r2SCAN predicts that CuVF4 in No. 14 has a theoretical density of 4.63 g cm⁻³, an energy relative to competing phases of 104 meV atom⁻¹ and a crystal binding energy relative to isolated atoms of 4.56 eV per atom.

r2SCAN gives CoGe2 (cobalt digermanide) in No. 64 a theoretical density of 8.00 g cm⁻³, an energy relative to competing phases of 60 meV atom⁻¹, a crystal binding energy relative to isolated atoms of 4.17 eV per atom and an electronic density of states at the Fermi level N(EF) of 0.33 per eV per atom. Experimentally, CoGe2 (face-centered orthorhombic) has a density of 7.5 g/cm³.

r2SCAN predicts that Mg4HfW2O12 in No. 148 has a theoretical density of 6.82 g cm⁻³, an energy relative to competing phases of 49 meV atom⁻¹ and a crystal binding energy relative to isolated atoms of 6.18 eV per atom.

r2SCAN predicts that AgZn2BO4 in No. 121 has a theoretical density of 6.27 g cm⁻³, an energy relative to competing phases of 45 meV atom⁻¹ and a crystal binding energy relative to isolated atoms of 4.56 eV per atom.

r2SCAN+U+rVV10 gives Ni6GeO8 in No. 225 a theoretical density of 6.38 g cm⁻³ and an energy relative to competing phases of 14 meV atom⁻¹.

r2SCAN gives BiGaO3 in R3c a theoretical density of 8.95 g cm⁻³, an energy relative to competing phases of 51 meV atom⁻¹ and a crystal binding energy relative to isolated atoms of 4.38 eV per atom.

r2SCAN gives LiPd4O5 in No. 84 a theoretical density of 7.16 g cm⁻³ and a crystal binding energy relative to isolated atoms of 4.06 eV per atom.

r2SCAN+rVV10 gives Ir7PtBi6Sb3S7 in No. 146 a theoretical density of 11.80 g cm⁻³, an energy relative to competing phases of 62 meV atom⁻¹ and a crystal binding energy relative to isolated atoms of 4.73 eV per atom.

r2SCAN gives BaOsIrB2 in No. 66 a theoretical density of 9.91 g cm⁻³, an energy relative to competing phases of 1 meV atom⁻¹, a crystal binding energy relative to isolated atoms of 6.37 eV per atom and an electronic density of states at the Fermi level N(EF) of 0.47 per eV per atom.

r2SCAN predicts that CoNi2Cu in No. 166 has a theoretical density of 9.24 g cm⁻³, an energy relative to competing phases of 38 meV atom⁻¹, a crystal binding energy relative to isolated atoms of 4.46 eV per atom and an electronic density of states at the Fermi level N(EF) of 0.83 per eV per atom.

revTPSS gives Sc6Se3S4 in No. 146 a theoretical density of 4.11 g cm⁻³ and an electronic density of states at the Fermi level N(EF) of 0.41 per eV per atom.

r2SCAN+rVV10 gives Ir4Sb9As3 in R3 a theoretical density of 9.21 g cm⁻³, an energy relative to competing phases of 32 meV atom⁻¹ and a crystal binding energy relative to isolated atoms of 4.43 eV per atom.

r2SCAN predicts that CaLaY2 in R-3m has a theoretical density of 4.09 g cm⁻³, an energy relative to competing phases of 84 meV atom⁻¹, a crystal binding energy relative to isolated atoms of 3.48 eV per atom and an electronic density of states at the Fermi level N(EF) of 1.31 per eV per atom.

r2SCAN+rVV10 predicts that Ag2Mo3Te6 in P-31m has a theoretical density of 8.02 g cm⁻³, an energy relative to competing phases of 137 meV atom⁻¹, a crystal binding energy relative to isolated atoms of 3.69 eV per atom and an electronic density of states at the Fermi level N(EF) of 0.14 per eV per atom.

r2SCAN gives Pd2PtAl6 in Immm a theoretical density of 6.14 g cm⁻³, an energy relative to competing phases of 30 meV atom⁻¹, a crystal binding energy relative to isolated atoms of 4.68 eV per atom and an electronic density of states at the Fermi level N(EF) of 0.36 per eV per atom.

r2SCAN predicts that CaGeO3 (calcium metagermanate) in No. 148 has a theoretical density of 4.60 g cm⁻³, an energy relative to competing phases of 76 meV atom⁻¹ and a crystal binding energy relative to isolated atoms of 5.33 eV per atom. In experiments on CaGeO3 (perovskite, Pnma), the density is 5.17 g/cm³.